NiCr₂Se₂S₂ (space group C2/m) was studied in DFT (r2SCAN), where its volume equals 18 Å³/atom.